| Compound | System | Theory | Remark | Minimum temperature of the ALD window, scanned from 50 to 400 °C [°C] |
|---|---|---|---|---|
| thermal ALD of Mo on Mo(110) from Mo(PhMe)2, then O2, then NH3 | doses: 10 Pa for 2 s then 100 Pa for 10 s then 100 Pa for 10 s, with 5 s purges | a mean-field microkinetic model on rev-vdW-DF2 (worse than guessing on published processes) | this model missed its lab check; depends on steps whose barriers are unknown; the model has no sink for the precursor's carbon, so any that stays limits growth; saturation is unsure, as dense layers rebuild the surface; rests on which adsorbates are assumed to crowd each other; the precursor may go on decomposing, so the real window may end far lower; the film may be impure | 375 |
| two-step (AB) thermal ALD of Rh on single-crystal Rh(211), A = Rh(CH<sub>2</sub>CHCH<sub>2</sub>)<sub>3</sub>, B = N<sub>2</sub>H<sub>4</sub> | doses: 10 Pa for 2 s then 100 Pa for 10 s, with 5 s purges | a mean-field microkinetic model on r2SCAN+rVV10//rev-vdW-DF2 (worse than guessing on published processes) | this model missed its lab check; every site acts as a step edge in the model; the precursor already loosens a ligand as it lands; the model has no sink for the precursor's carbon, so any that stays limits growth; the slab's lower magnetic state isn't used | 300 |
| thermal ALD of Ru on Ru(0001) using RuF5 and SiH4 | doses: 10 Pa for 2 s then 100 Pa for 10 s, with 5 s purges | a mean-field microkinetic model on rev-vdW-DF2 (worse than guessing on published processes) | this model missed its lab check; some by-products' volatility is assumed; the film may be impure; by-products leave only because the model's crowding weakens their binding; near this end, the outcome rests on a by-product's vapour pressure, which is very unsure | 100 |
| thermal atomic layer deposition of iridium on the Ir(111) surface from Ir(MeCp)(chd) followed by O<sub>3</sub> and then H<sub>2</sub> | doses: 10 Pa for 2 s then 100 Pa for 10 s then 100 Pa for 10 s, with 5 s purges, chd: 1,3-cyclohexadiene | a mean-field microkinetic model on r2SCAN+rVV10//rev-vdW-DF2 (worse than guessing on published processes) | this model missed its lab check; the model has no sink for the precursor's carbon, so any that stays limits growth | 75 |